Computed values

indium antimonate (P3121) was studied in MS2, where its CBM effective mass equals 0.33 mₑ.
iron trigallide (P42/mnm) (biaxial ε_∥ = -1%, (001) plane) was studied in PBE (remark: doubtful), where its CBM effective mass equals 1.01 mₑ.
Within PBEsol, a nanosheet of tin vanadium oxide Sn3V2O8 is found to have a CBM effective mass of 1.25 mₑ.
InGaS3 (C2/m) (+1% biaxial strain in the (001) plane) was studied in PBEsol, where its CBM effective mass equals 0.12 mₑ.
Within PBEsol, SnSiO4 (F-43m) is found to have a CBM effective mass of 0.47 mₑ.
Within PBEsol, HfTi3O8 (Pm) (+2% biaxial strain in the (001) plane, other dimensions held) is found to have a CBM effective mass of 1.15 mₑ.
calcium titanate (R3m) was studied in PBE, where its CBM effective mass equals 1.13 mₑ.
the rubidium lithium tantalum oxide RbLiTa2O6 (Fm-3m) (fixed CsLiTa2O6 cell) was studied in PBEsol, where its CBM effective mass equals 0.40 mₑ.